DFT results

According to RPBE//rev-vdW-DF2, the dissociation of adsorbed CH₃CCH to adsorbed CH₃CC and H on Sc/Si-terminated ScSi(010) (unit cell with c < a < b) (remark: not checked against measurements) has a reaction energy (each species adsorbed separately) of -0.09 eV.
According to r2SCAN+rVV10, a rearranged form of amorphous SiO2 with free OH, after adsorbing 0.7 HCl per nm² (1.45 nm² cell) (remark: a rebuilt layer, which a real surface needn't reach; one patch of a glass that a learned potential made) has a mean Bader charge (added Cl bonded to 1 Si) of -0.78 e and a mean Cl-Si bond length (added Cl bonded to 1 Si) of 2.026 Å.
At the r2SCAN with HSE06 band edges level, Au on Zr's site in HfZrO4 [Cmmm] (remark: such peaks were too low in GaN) shows an emission peak if radiative (hole capture at charge -2) of 1.75 eV.
According to LDA, 3.12 cat.% La + 3.12 cat.% Ga co-doped tetragonal ZrO₂ (P42/nmc) with compensating O vacancies on 1.56% of O sites (zero external stress, random alloy modelled by one Zr₃₀LaGaO₆₃ SQS) (remark: the same calculation in r2SCAN+rVV10 missed its lab check) has a mean static permittivity (at fixed strain) of 34.0, a lowest principal static permittivity (at fixed strain) of 29.3, a middle principal static permittivity (at fixed strain) of 31.2 and a highest principal static permittivity (at fixed strain) of 41.5.
At the ωB97X-D3(BJ) level, the gas-phase insertion reaction of SiH₂ with Ti(CH₃)Cl₃ giving Ti(SiH₂CH₃)Cl₃ shows a Hirshfeld charge on the Ti in the product of 0.34 e and a Hirshfeld charge on the Si in the product of 0.22 e.
At the PBEsol ΔSCF on HSE06 geometries level, a Hf atom (bonded to 6 O at 1.94 to 2.49 Å; 3.0 Å from the defect's centre; 0.6 Å into the amorphous HfO2 from the interface) at an O vacancy with added 2 H (charge +4; 2.1 Å into the amorphous In2O3 from the interface) in a stack of non-crystalline HfO₂ layer over a non-crystalline In₂O₃ underlayer (remark: atoms' shifts narrowly missed their lab check; one small model of the interface; the passivant doesn't stay bonded at the defect; the frozen core made Hf's shifts 21% too large in test molecules) shows a core-level Hf 4f binding-energy shift (relative to the mean line inside the amorphous HfO2 without the defect) of 0.78 eV, an initial-state part of the Hf 4f shift (relative to the mean line inside the amorphous HfO2 without the defect) of 0.83 eV and a final-state (screening) part of the Hf 4f shift (relative to the mean line inside the amorphous HfO2 without the defect) of -0.05 eV.
At the r2SCAN+rVV10 on rev-vdW-DF2 geometries level, an ordered monolayer of the alcohol C12H26O (R-OH → RO* + H*, R = dodecyl, H* on a surface anion) on clean Cu₂O(111) surface (grafting density 3.23 molecules/nm², 1 per simulation cell) (remark: this kind of calculation missed its lab check; such changes were mostly too negative; a non-stoichiometric surface may be more stable; protons moved, so the layer isn't quite the equation's product; includes a rearrangement of the surface) shows a change in work function on coating (the step in the vacuum level, with no band bending) of -1.98 eV.
According to r2SCAN + transition-state theory with a kT/h prefactor, a •Si≡SiO2 dangling-bond center close to the interface between SiO₂ and (110)-oriented Si₀.₇₅Ge₀.₂₅ biaxially strained to Si (1.4 Å into the amorphous SiO2 from interface 1, total charge 0, reaction: Si-H → bare Si + H in a nearby bond) (remark: one path at one site in one model; the bonds that change differ from those named; a lower spin state wasn't relaxed; the same calculation in HSE06 missed its lab check) has a log10 of the zero-point-corrected forward rate per second (at 125 °C) of -23.9, a log10 of the zero-point-corrected forward rate per second (at 400 °C) of -8.6, a log10 of the zero-point-corrected reverse rate per second (at 125 °C) of 8.2 and a log10 of the zero-point-corrected reverse rate per second (at 400 °C) of 10.3.
At the RPBE//rev-vdW-DF2 level, the reaction Mo(Cp)* → Mo(cyclo[CCHCHCHCH])* + H* on Si-terminated tetragonal MoSi2(112) shows an activation barrier from the adsorbed reactant of 2.22 eV.
At the HSE06 level, C on O's site in a stack of amorphous Al₂O₃ between W(110) electrodes with 6.2 more O per nm² (1.2 Å from the terminating plane of the electrode at interface 1, local bonding 1 Al + 3 W, density per area 8.8×10¹³ cm⁻²) (remark: one site in one model; only its sign was checked against measurements) shows a shift of the electron barrier (positive if the effective work function rises) of 0.22 eV.
At the r2SCAN + a Boltzmann size-effect model level, L10 PdZn [P4/mmm] (averaged over orientations, single crystal with fully diffuse surfaces) (remark: not checked against measurements; its bulk resistivity comes from a calculation that missed its lab check) shows a thin-film resistivity at 295 K (5 nm thick) of 15.3 μΩ cm, a thin-film resistivity at 295 K (10 nm thick) of 10.1 μΩ cm, a thin-film resistivity at 295 K (20 nm thick) of 7.19 μΩ cm and a thin-film resistivity at 295 K (50 nm thick) of 5.30 μΩ cm.
According to transition-state theory on ωB97M-V//r2SCAN+rVV10, tetrakis(ethylmethylamido)hafnium adsorbed on a-Si₃N₄ with an areal density of 4.3 per nm² for NH₂ and 4.3 per nm² for NH (2.33 nm² supercell) (remark: not checked against measurements; one patch of a glass that a learned potential made; the slab has a lower form) has a Arrhenius activation energy of molecular desorption (250 °C) of 1.27 eV, a log10 of the rate constant of molecular desorption in s⁻¹ (150 °C) of 6.2, a log10 of the rate constant of molecular desorption in s⁻¹ (250 °C) of 9.1, a log10 of the rate constant of molecular desorption in s⁻¹ (350 °C) of 11.1 and a log10 of the rate constant of molecular desorption in s⁻¹ (450 °C) of 12.4.
At the LAK + defect scattering theory level, a P_Pt center in PtSi [Pnma] (remark: not checked against measurements; the crystal distorts easily, so it may depend on the cell) shows a residual resistivity in the dilute limit (averaged over directions) of 42.9 μΩ cm per at.%.
At the r2SCAN+rVV10 level, polar orthorhombic (Pca21) Hf0.5Zr0.5O2 (stress-free, one quasi-random Hf16Zr16O64 cell, single domain, axis 1 the long one and 3 along the polarization as counted from fluorite) shows a clamped-ion piezoelectric constant e33 of 0.64 C/m², an internal-strain part of the piezoelectric constant e33 of -2.16 C/m² and a clamped-ion elastic constant C33 of 438 GPa.
According to CCSD(T)//ωB97X-D3(BJ), the gas-phase dissociative ionization e⁻ + AlMe(NH3) → AlMe⁺ + NH3 + 2 e⁻ (remark: not checked against measurements) has a thermochemical threshold energy at 0 K of 8.26 eV.
According to LAK on r2SCAN geometries, a Ga atom (neighbours O at 1.87, 1.88 and 1.97 Å; nearest metal Ga at 2.63 Å; 1.12 Å from the defect) with the most spin in its sphere at an O vacancy (charge +1; the missing O was bonded to 2 Ga and 1 Zn; nearest metals Ga at 1.1 Å, Ga at 2.1 Å, Zn at 2.4 Å, Zn at 3.1 Å and Zn at 3.6 Å) in amorphous indium gallium zinc oxide with an atomic ratio of In:Ga:Zn = 1:3:6 (remark: a learned potential made the glass; this form is never the stable one in HSE06) has a net s spin on the atom (in its PAW sphere) of 0.050 electrons, a net p spin on the atom (in its PAW sphere) of 0.083 electrons and a net d spin on the atom (in its PAW sphere) of 0.019 electrons.
According to LAK on r2SCAN geometries, an O atom (bonded to 4 In at 2.11 to 2.36 Å) in In₂O₃ in the amorphous state (defect-free quenched configuration #1) (remark: such values missed their lab check; a learned potential made the glass) has a quadrupole coupling C_Q of ¹⁷O of 3.08 MHz.
At the RPBE//rev-vdW-DF2 level, the reaction Ir(CH2CHCH2)3(g) + 3/2 H2(g) → Ir(s) + 3 CH3CHCH2(g) (remark: this method missed its lab check, putting depositions too far uphill) shows an electronic reaction energy of -2.64 eV, a reaction free energy with each gas at 1 bar (200 °C) of -3.33 eV, a reaction free energy with each gas at 1 bar (300 °C) of -3.52 eV and a reaction free energy with each gas at 1 bar (400 °C) of -3.69 eV.
According to r2SCAN+rVV10//rev-vdW-DF2, AlCl₂F* ⟶ AlCl₂* + F* at the Al-terminated (110) facet of γ-phase TiAl (remark: the same calculation in rev-vdW-DF2 missed its lab check; the slab's lower magnetic state isn't used) has an activation barrier from the adsorbed reactant of 0.72 eV and an energy of the transition state relative to the gas-phase reactant of -1.59 eV.
At the HSE06 on r2SCAN geometries level, an O atom (bonded to 1 In and 2 Ga at 1.84 to 2.16 Å) in amorphous indium gallium zinc oxide with an atomic ratio of In:Ga:Zn = 2:3:1 (defect-free quenched configuration #2) (remark: such values missed their lab check; a learned potential made the glass) shows a quadrupole coupling C_Q of ¹⁷O of 6.53 MHz.
At the ωB97M-V//ωB97X-D3(BJ) level, the gas-phase ligand-exchange reaction Ir(CH₂CHCH₂)(CO)₃ + SiH₂Cl₂ → IrCl(CO)₃ + SiH₂ClCH₂CHCH₂ (remark: not checked against measurements) shows a reaction enthalpy at 298 K of 28.1 kJ/mol, a Gibbs energy of reaction at 100 °C and 1 bar of 16.9 kJ/mol, a Gibbs energy of reaction at 200 °C and 1 bar of 14.4 kJ/mol, a Gibbs energy of reaction at 300 °C and 1 bar of 12.0 kJ/mol and a Gibbs energy of reaction at 400 °C and 1 bar of 9.7 kJ/mol.
According to RPBE//rev-vdW-DF2, CH₂N adsorbed on the Mo(110) surface (remark: the same calculation in rev-vdW-DF2 missed its lab check) has a formation energy (against CH4(g), NH3(g) and H2(g)) of 0.64 eV.
According to r²SCAN, amorphous Y₂Si₂O₇ with one added Ru atom (charge state +1, ground-state site in each structural model, averaged over models) (remark: a learned potential made the glass) has a Bader charge of Ru of 0.63 e and a net spin moment of 1 μB.
At the ωB97X-D3(BJ) level, the transition state of the gas-phase protolysis MoH2Cp2 + N2H4 → MoH2(NH2NH)Cp + CpH (on the singlet potential energy surface) shows a H-C distance (forming bond) of 1.35 Å and a H-C Mayer bond order (forming bond) of 0.54.
At the r2SCAN + Boltzmann transport with electron-phonon scattering level, EuGe2-type CaSi2 [P-3m1] (remark: this method missed its lab check) shows a phonon-limited resistivity at 295 K (along a) of 20.1 μΩ cm, a phonon-limited resistivity at 295 K (along c) of 32.6 μΩ cm, a phonon-limited resistivity at 295 K (from the conductivity's mean over directions) of 23.1 μΩ cm and an electron mean free path at 295 K, as ρλ over the phonon-limited resistivity of 17.1 nm.
According to r²SCAN, an O atom (neighbours Ga at 1.84 Å (which has 4 O), Ga at 1.92 Å (3 O), In at 2.14 Å (5 O); 3.29 Å from the defect) at an O vacancy holding one H (charge -1; as H on metal; the missing O was bonded to 3 Ga; nearest metals Ga at 1.6 Å, Ga at 1.8 Å, Ga at 2.1 Å, Ga at 3.4 Å and Ga at 3.6 Å) in amorphous indium gallium zinc oxide with an atomic ratio of In:Ga:Zn = 1:3:2 (remark: not checked against measurements; a learned potential made the glass; metals trap two of the electrons, and in HSE06 such forms are almost never as stable as charge +1; without the cell's charged background, about 0.2 eV higher per unit of positive charge; with the core hole its sign may differ) has an initial-state O 1s binding-energy shift (relative to its element's mean in the defect-free film) of -0.23 eV and an initial-state O 1s binding-energy shift (relative to the same atom without the defect) of -0.39 eV.
According to r2SCAN-D4//ωB97X-D3(BJ), the gas-phase dissociation ZnMe(OH) → Zn(OH) + CH3 (remark: not checked against measurements) has a bond dissociation energy at 0 K of 3.03 eV.
According to binary-encounter-Bethe (BEB) theory on Hartree-Fock orbitals with an ωB97M-V threshold, gaseous RuCl3 (name: ruthenium trichloride) (remark: not checked against measurements; Hartree-Fock's electronic state may differ from DFT's) has a total electron-impact ionization cross section at 70 eV of 13.1 Å², a total electron-impact ionization cross section at 100 eV of 12.8 Å², a total electron-impact ionization cross section at 200 eV of 10.2 Å², a total electron-impact ionization cross section at 500 eV of 6.02 Å² and a total electron-impact ionization cross section at 1000 eV of 3.65 Å².
At the r²SCAN level, a P_C center in C [Fd3̄m] (remark: this charge state isn't settled) shows a local moment on the P atom (charge 0, in its PAW sphere) of 0.08 μB.
According to r2SCAN+rVV10//rev-vdW-DF2, Ti(C₆H₆) adsorbed on the Si-terminated C54-TiSi₂(111) surface precovered with 17.6 Si atoms/nm² (surface cell area 1.82 nm²) (remark: the same calculation in rev-vdW-DF2 missed its lab check on clean surfaces; the surface itself rearranges; the layer rearranges into a lower form than its reference; an adsorbed state may be short-lived; the layer is metastable; the clean surface's cell may differ in width) has a change in adsorption energy from the clean surface (positive if weaker) of -0.14 eV.
According to ωB97M-V/C-PCM//B3LYP-D4 with no outer waters and a literature proton hydration energy, the aqueous half-reaction [Cu(C2H3O2)2(H2O)3] + e⁻ ⇌ [Cu(C2H3O2)2]⁻ + 3 H2O (ligand, in any protonation state: acetate) (remark: the same calculation in ωB97M-V/SMD missed its lab check) has a standard reduction potential vs SHE of 0.32 V.
According to HSE06, CdGeSr [Pnma] (structure optimized with r2SCAN, axes chosen so that c > a > b) (remark: its Fermi surface is small, so slight doping could change this greatly) has a product ρλ of resistivity and mean free path (constant mean free path, along a) of 325 ×10⁻¹⁶ Ω m², a product ρλ of resistivity and mean free path (constant mean free path, along b) of 236 ×10⁻¹⁶ Ω m², a product ρλ of resistivity and mean free path (constant mean free path, along c) of 185 ×10⁻¹⁶ Ω m² and a product ρλ of resistivity and mean free path (constant mean free path, from the conductivity's mean over directions) of 236 ×10⁻¹⁶ Ω m².